Simulation summary

DFT (PBEsol) predicts that the (100) facet of ordered NbAs0.5P0.5 (space group Pmm2) (15.2 Å slab) has a work function φ of 4.65 eV.
PBE+D3 gives the (010) facet of ordered Mg0.5Cd0.25Zn0.25O (space group Amm2) (4.0 Å slab) a work function φ of 4.80 eV.
rSCAN gives the (001) facet of ordered In0.5Ga0.5Bi (space group P4_2/nmc) (19.7 Å slab) a work function φ of 4.62 eV.
DFT (PBE) gives a (010)-oriented slab of MoWTa (approximately 14 Å thick, indexed in the ordered unit cell, with Re on the outermost Mo sites) a work function φ of 4.66 eV.